According to r²SCAN, tetragonal MgZrN2 (I41/amd) has a cell volume per atom of 11.4 A^3/atom.